Calculated properties

Q: What does hybrid DFT (HSE06) give for the neutral Vac_O defect (site 4 of 8) in VTi₂HfO₈ [Pm] (cell size N_atoms = 24)?
A: The theoretical gap between filled and empty levels is 1.415 eV, the net spin moment of the cell is 4 μB and the largest spin moment on one atom is 1.392 μB.

Q: What does DFT (r2SCAN) give for a neutral Si vacancy (site 1 of 5) in Sn4Ge3Si5 [Cm] (36-atom cell) (remark: doubtful)?
A: The theoretical gap between filled and empty levels is 0.000 eV.